compound  symmetry  case  method  result
AlZn4La2Ge3  P-4m2, no. 115  -  r²SCAN  g(EF) 0.25 per eV per atom
Pd2La2GeSb  P-6m2, no. 187  Mössbauer hyperfine parameters of 121Sb  r²SCAN  Sb isomer shift relative to InSb 1.96 mm/s; Sb Mössbauer quadrupole coupling constant e²qQ 4.52 mm/s; Vzz at the Sb nucleus -10.3 ×10²¹ V/m²; antimony electric field gradient (EFG) asymmetry parameter 0.00